Calculated properties

strontium iridium germanide (SrIr₂Ge₂) [I4/mmm], point defect Ag_Ir, 1-in-10 replacement by HSE => density of states within about 0.4 eV of the Fermi level 0.296 states/eV per atom